Crystal; Symmetry; Case; Theory; Shortest H-Si distance [Å]; Shortest H-Ti distance [Å]; Distance of H from the nearest ideal Si site (a vacated one) [Å]
titanium disilicide; Fddd, No. 70; one H atom captured by the Si monovacancy, 1 Si and 2 Ti around the hydrogen atom; r²SCAN; 1.87; 1.88; 1.22